First-principles data

layered hexagonal AlN alloyed with Zn and Sn (4.17% and 4.17% of the cation sublattice, respectively), flat layers imposed, stress-free, Al₄₄Zn₂Sn₂N₄₈ SQS supercell, one configuration by DFT-PBEsol (remark: the same calculation in HSE06 missed its lab check) -> computed energy gap (counting any defect levels) 2.6 eV
amorphous SiO2 with 1.4 free OH per nm², one impact of a neutral 35 eV Ar atom, incident along the normal, on a line that passes 0.34 Å from O 0.6 Å below the top and 1.46 Å from Si 1.2 Å below the top, slab at 0 K by r²SCAN molecular dynamics (remark: the total energy wasn't well conserved; one trajectory, not a mean; a learned potential made the glass) -> final kinetic energy E_k of the atoms left behind after a 347 fs simulation 10.18 eV, final potential energy gain after 347 fs 11.96 eV, accumulated damping loss E_damp to the surrounding solid at the last time step (t = 347 fs) 13.74 eV
gas-phase formation of WBrCl₅ and HCl from WCl₆ and HBr by protonolysis by ωB97X-D3(BJ) -> ΔS_rxn at 298 K and 1 bar 13.3 J/(mol K), vibrational zero-point term in Δ_rH 0.4 kJ/mol
monoclinic Ga₂O₃, Ti–Si complex (Ti_Ga–Si_Ga), +1 charge state, Ga sites with CN = 4 and CN = 6, Cs symmetry by HSE06 at r²SCAN's lattice -> average Si–O bond length over 4 bonds to the defect Si 1.647 Å
GaAs, Pd replacing Ga (Pd_Ga), charge 0, spin 3/2, about Td symmetry, nucleus: As with 3 Ga at 2.45 Å and 1 Pd at 2.46 Å, 2.46 Å from the atom with the most spin, mean of 4 alike by DFT-HSE06 (remark: the ground state is unsure; the isotropic part lacks core polarization; in a test radical the isotropic part was over 25% off the all-electron value) -> isotropic hyperfine coupling to arsenic-75 75.3 MHz, b(⁷⁵As) (anisotropic hf term, A∥ = a + 2b) 27.9 MHz
non-crystalline ZrF₄, reaction Zr* + 4 F* + 2 HI(g) → Zr vacancy + ZrF2I2(g) + 2 HF(g) at a top Zr atom (originally bonded to 6 F), surface area of 1.39 nm² per cell by RPBE//r²SCAN+rVV10 (remark: r2SCAN+rVV10 missed its lab check on which materials etch; one site of one small amorphous model) -> overall reaction energy, normalised to the number of atoms removed 2.05 eV
amorphous In-Zn mixed oxide with a molar In-to-Zn ratio of 1:2, O atom (bonded to 4 In; 3.97 Å from the defect) at an O vacancy holding one H (charge +1; as H on metal; the missing O was bonded to 2 In and 2 Zn; nearest metals Zn at 1.9 Å, In at 2.0 Å, Zn at 2.3 Å, In at 2.4 Å and Zn at 3.3 Å) by DFT-r2SCAN (remark: such values missed their lab check; a learned potential made the glass) -> ¹⁷O NMR quadrupolar coupling parameter C_Q 3.36 MHz, η_Q 0.44
amorphous InGaZnO4 with 6.9 OH per nm², band of the Ga-O stretch of OH bonded to Ga (the lower in wavenumber of 2 such; one mode per cell) at the reacting site before the step O-H* + Si(OEt)4 → O-Si(OEt)3* + EtOH, 1.2 nm² cell by DFT-PBEsol (remark: one small patch, and a learned potential made the glass) -> bond length averaged over the stretching bonds 1.829 Å
GaN, Zn–Cd complex (Zn_Ga–Cd_Ga), ground-state structure at each charge state q by DFT-HSE06 (remark: the pair may not be bound; its two charges lie on unlike sites or axes; not checked against measurements) -> trap level E_t − E_v (-/2-) 1.29 eV, pressure derivative of the (-1/-2) level position above the valence-band maximum 6 meV/GPa, pressure coefficient of the (-1/-2) transition level relative to the conduction band, as depth below the CBM 32 meV/GPa
C-on-N defect at an inner N position in a single layer of WSi₂N₄ in vacuum by rev-vdW-DF2 (remark: a shallow level, mostly set by the cell's size; depends on the cell's size; such values missed their lab check) -> trap level E_t − E_v (0/-) 0.42 eV, trap depth E_c − E_t (0/-) 1.66 eV, ε(0/-1) vs. vacuum -4.92 eV
S absorbed interstitially just under the (110) surface of Ta, most stable subsurface site at depths of 2.15 to 4.3 Å, 1.6 S per nm² by RPBE on rescaled rev-vdW-DF2 geometries (remark: the same calculation in rev-vdW-DF2 missed its lab check on pure metals) -> S incorporation energy referenced to gaseous H₂S minus H₂ (negative means exothermic) 0.43 eV, E − E(S on surface) 3.45 eV
Cl–Si(100)(2×1) with one Si–Cl bond per dimer atom, Si atom (in F2Si; bonded to 2 F, and to Cl and Si of the surface) of reacted SiF2 (turned into ClF2Si (with Cl from the slab, on Si)), coverage = 0.85/nm2 by HSE06 ΔSCF on r²SCAN+rVV10 geometries (remark: its lab check passed, but had no case like this; other products may be lower) -> Si 2p3/2 binding energy (referenced to the vacuum level of the adsorbate-free surface, calibrated to one measured line) 108.19 eV, Si 2p3/2 binding energy shift relative to the substrate peak 3.12 eV
Al₂O₃/4H-SiC(0001) stack, Si atom (bonded to 4 C at 1.86 to 1.91 Å; 3.6 Å from the defect's centre; 3.3 Å into the 4H-SiC from the interface at the Si face (0001) of 4H-SiC) at interstitial H (charge -1; 5.2 Å into the 4H-SiC from the interface at the Si face (0001) of 4H-SiC) in a stack by HSE06 ΔSCF (remark: atoms' shifts narrowly missed their lab check; one small model of the interface; the frozen core made Si's shifts 12% too large in test molecules) -> Si 2p chemical shift relative to the same atom in the absence of the defect -0.41 eV
AlN(0001) surface with three F atoms per four surface Al atoms, Zr atom (bonded to 4 Cl, and to 2 F of the surface) of intact adsorbed ZrCl4, coverage = 1.00/nm2 by r²SCAN ΔSCF on r²SCAN+rVV10 geometries (remark: its lab check passed, but had no case like this; the slab has an unscreened polarization field; the slab's own field lowers the top's lines by roughly 0.55 eV against the substrate's; its calibration, in a metal, may not carry over; a bond of the surface opens; less sure for a transition metal in a compound) -> Zr 3d5/2 binding energy (referenced to the vacuum level of the adsorbate-free surface, calibrated to one measured line) 189.20 eV
a bilayer of PtSSe (S-Pt-Se from the bottom) on ZrS2 in AbC CaB stacking, sites lettered from the bottom, anions in capitals, strained to a common lattice by r²SCAN+rVV10 (remark: not checked against measurements) -> ΔE_stack vs. AbC AbC 93.34 meV per unit cell, vertical distance between the nearest atomic planes of adjacent layers 3.602 Å, potential step ΔV (upper minus lower vacuum) 819.5 mV
Si3N4 on the polar faces of Al0.25Ga0.75N, N vacancy (charge -1; 1.2 Å into the amorphous Si3N4 from the interface at the metal face (0001) of Al0.25Ga0.75N; nearest its centre are Si at 1.1 Å, Ga at 1.8 Å and Si at 1.9 Å) in a stack by PBEsol on HSE06 geometries (remark: atoms' shifts narrowly missed their lab check; one small model of the interface) -> initial-state N 1s BE shift due to the defect for the atom with the higher of 2 distinct values 2.9 Å from its center -0.19 eV, initial-state N 1s BE shift due to the defect for the atom with the lower of 2 distinct values 3.0 Å from its center -0.51 eV, initial-state N 1s BE shift due to the defect for the atom with the higher of 2 distinct values 3.0 Å from its center -0.16 eV, N 1s ΔBE due to the defect (initial state, single atom, r = 3.1 Å from the defect centre) -0.25 eV, N 1s ΔBE due to the defect (initial state, single atom, r = 3.2 Å from the defect centre) -0.40 eV, Si 2p ΔBE due to the defect (initial state, single atom, r = 3.3 Å from the defect centre) -0.23 eV